Calculated properties

At the r²SCAN+rVV10 on rescaled PBEsol geometries level, the step edge parallel to [1-11] between (110) terraces of MoSi2 (molybdenum disilicide) (C11b structure, unreconstructed, one layer high, from the vicinal (4 3 -1) surface with terraces 13.7 Å wide, third lowest-energy edge termination in PBEsol at midway chemical potentials, whose least coordinated atom is Mo with 5 neighbours, with 1 fewer Si atom per period than the crystal and its terraces would have) (remark: this method missed its lab check) shows a step energy per repeat unit at the midpoint of the pure-element chemical potential limits of 1536 meV, an E_step per unit length (μ midway between the pure-element limits) of 340.3 meV/Å, a step energy per repeat unit under Mo-rich conditions (Δμ_Mo = 0 relative to elemental Mo) of 1169 meV and a step energy per repeat unit under Si-rich conditions (Δμ_Si = 0 relative to elemental Si) of 1903 meV. According to r²SCAN ΔSCF on r²SCAN+rVV10 geometries, a Si atom (bonded to N and 3 C; one of 2 alike) of intact adsorbed SiMe3(NHSiMe3) on bare W(110) (coverage 0.88 per nm²) (remark: not checked against measurements; at best metastable, as a reacted form is lower) has a core-level Si 2p3/2 binding-energy shift (relative to Si bonded to N and 3 C in gaseous SiMe3(NHSiMe3), after adding the adsorbate-free surface's work function) of 0.20 eV, an initial-state part of the Si 2p3/2 shift (relative to Si bonded to N and 3 C in gaseous SiMe3(NHSiMe3), after adding the adsorbate-free surface's work function) of 2.05 eV and a final-state (screening) part of the Si 2p3/2 shift (relative to Si bonded to N and 3 C in gaseous SiMe3(NHSiMe3), after adding the adsorbate-free surface's work function) of -1.85 eV. At the r²SCAN+rVV10 level, the reaction SiMe2(tBu)(NMe2) → C8H20NSi* + H* (by C-H scission, on the surface's metal atoms; SiMe2(tBu)(NMe2) = (tert-butyl)(dimethylamino)dimethylsilane) on clean (100) surface of TiN (supercell area of 1.16 nm²) shows a C–H separation at the saddle point for the bond that breaks of 1.71 Å and a lower bound on the magnitude of the imaginary vibrational frequency at the transition state of 968 cm^-1. According to CCSD(T)//ωB97X-D3(BJ), the dissociation of AsOI into AsI and O in the gas phase (remark: not checked against measurements) has a D_0 of 5.03 eV.